First-principles data

At the PBEsol on HSE06 geometries level, the Ca_Al-Si_Al complex in wurtzite AlN (space group P63mc) (charge +1, spin 1/2, about C1 symmetry, nucleus: Al with 4 N at 1.86 to 1.90 Å, 1.9 Å from the atom with the most spin, the lower in isotropic coupling's size of 2 such) shows a quadrupole coupling constant CQ(²⁷Al) of 5.12 MHz and a local spin population from Voronoi analysis of -0.001 electrons.